DFT results

crystal  space group  system  functional  remark  result
rhodium copper telluride (RhCuTe₄)  P2/m  ε_[100] = -1.6%, uniaxial  r²SCAN  without LO-TO splitting  highest zone-center phonon 221 cm-1
Ga₄N₃As  P3m1  under biaxial strain of +3% in the (101̄0) plane, other dimensions fixed  LDA  -  density of states within about 0.2 eV of the Fermi level 0.109 states/eV per atom